Simulation summary

r2SCAN+rVV10 gives Cs2Pt2In (space group Ibam) a volume per atom of 35 Å3/atom. r2SCAN meta-GGA gives YPtGe (space group Pnma) a volume per atom of 19 Å3/atom. r2SCAN meta-GGA gives ordered Hf0.5Zr0.5O2 (space group I-4m2) a volume per atom of 14 Å3/atom. r2SCAN meta-GGA predicts that CoRhAlGe2 (space group P3m1) has a volume per atom of 14 Å3/atom. r2SCAN meta-GGA predicts that La4Cu2Te3 (space group C2/m) has a volume per atom of 30 Å3/atom. r2SCAN meta-GGA gives CaCo2Si2 (space group P4/nmm) a volume per atom of 15 Å3/atom. r2SCAN meta-GGA gives Li4AlO2 (space group R-3m) a volume per atom of 13 Å3/atom. r2SCAN meta-GGA predicts that LaBiO4 (space group P21) has a volume per atom of 15 Å3/atom.